{"formula": "NiVSb2", "sg": "P63/mmc", "xc": "r²SCAN", "computed band gap [eV]": 0.00}
{"formula": "Al2Ga2S5Se", "sg": "C2", "case": "(001) biaxial strain, ε∥ = +1.5%, ε⊥ = 0", "xc": "Hartree-Fock", "computed band gap [eV]": 8.17}
{"formula": "C4H8N2S2", "sg": "C2/c", "case": "at 6 GPa", "xc": "HSE06+D3", "computed band gap [eV]": 4.55}
{"formula": "MgLa2ZrO6", "sg": "R-3", "case": "ε_biax = +1% in the (0001) plane", "xc": "M06-HF", "computed band gap [eV]": 13.11}
{"formula": "α-CO", "sg": "P213", "xc": "LDA", "computed band gap [eV]": 5.21}
{"formula": "MnCu4ZnInGa", "sg": "P4/mmm", "xc": "r²SCAN", "computed band gap [eV]": 0.00}
{"formula": "WTa2Se6", "sg": "P-6m2", "xc": "HSEsol", "computed band gap [eV]": 0.00}
{"formula": "CH7N7O4", "sg": "Pc", "case": "pressure: 3 GPa", "xc": "r2SCAN+D3(BJ)-ATM", "computed band gap [eV]": 2.10}
{"formula": "Sr2ScNbO6", "sg": "I4/m", "xc": "HSE", "computed band gap [eV]": 4.51}
{"formula": "Na2AlNiO4", "sg": "P2/m", "xc": "GGA-PBEsol", "remark": "not the ground state", "computed band gap [eV]": 0.00}
{"formula": "C24H20Si", "sg": "P-421c", "case": "-1% biaxial strain in the (110) plane", "xc": "HSE06+D3", "remark": "doubtful: the cell may not be fully relaxed", "computed band gap [eV]": 5.05}
{"formula": "Ta6Te3S", "sg": "Amm2", "case": "pressure: 6 GPa", "xc": "HSE06+D3(BJ)", "computed band gap [eV]": 0.00}
{"formula": "Hf3Rh4Ni", "sg": "P4/mmm", "xc": "LDA", "computed band gap [eV]": 0.00}
{"formula": "Na2SiAsP", "sg": "Ima2", "xc": "HSE", "computed band gap [eV]": 1.45}
{"formula": "LaHO2", "sg": "P21/m", "xc": "HSE", "computed band gap [eV]": 5.50}
{"formula": "Ag2Au6BiSb", "sg": "C2", "xc": "HSE", "computed band gap [eV]": 0.00}
{"formula": "monoclinic CBr4", "case": "pressure: 2 GPa", "xc": "HSE06+D3(BJ)", "computed band gap [eV]": 3.91}
{"formula": "CrNi6Ge", "sg": "P4/mmm", "xc": "MS0", "computed band gap [eV]": 0.00}
{"formula": "NiO", "sg": "I4/mmm", "xc": "SCAN", "remark": "not the ground state", "computed band gap [eV]": 0.92, "measured": "NiO (rock-salt): band gap = 4.0 eV (approximate)"}
{"formula": "VTe2", "sg": "R3m", "case": "pressure: 1.5 GPa", "xc": "HSE06+D3(BJ)", "computed band gap [eV]": 0.00}
{"formula": "K2CdSnBr6", "sg": "R3", "xc": "optB88-vdW", "computed band gap [eV]": 1.72}
{"formula": "Hg4Se3Te", "sg": "R3m", "xc": "HSE", "computed band gap [eV]": 0.00}
{"formula": "NaCu2AsSe4", "sg": "P-42m", "xc": "AM05", "computed band gap [eV]": 0.00}
{"formula": "K2TeI2Br2", "sg": "Amm2", "xc": "HSE", "computed band gap [eV]": 2.43}
{"formula": "Sn4Se5", "sg": "I4/m", "xc": "HSE", "computed band gap [eV]": 0.00}
{"formula": "Ni3Au4", "sg": "I4/mmm", "case": "no spin", "xc": "GGA-PBEsol", "computed band gap [eV]": 0.00}
{"formula": "Cr2RhCu", "sg": "P4/mmm", "xc": "HSE12", "computed band gap [eV]": 0.00}
{"formula": "Pt5AuP", "sg": "P4/mmm", "xc": "HSE", "computed band gap [eV]": 0.00}
{"formula": "Mg5ZnSTe5", "sg": "P3m1", "xc": "r2SCANh", "computed band gap [eV]": 2.59}
{"formula": "NbPt4Se8Te2", "sg": "P3m1", "case": "ε_biax = +1.6% in the (0001) plane", "xc": "HSE06+D3(BJ)", "computed band gap [eV]": 0.00}
{"formula": "Rh5MgAl4", "sg": "P4/mmm", "xc": "HSE12s", "computed band gap [eV]": 0.00}
{"formula": "TiRuAl2", "sg": "F-43m", "case": "ε_biax = +1.5% in the (111) plane", "xc": "HSE", "computed band gap [eV]": 0.69}